[r²SCAN+rVV10] O2 adsorbed on Co(0001), with a full layer of H in fcc hollows, coverage 1.19 per nm², intact (remark: at best metastable, as a reacted form is lower in r2SCAN+rVV10): minimum nonbonded O(ads)···Co(surf) distance = 3.56 Å, largest adsorption-induced change in O-O bond length = 0.002 Å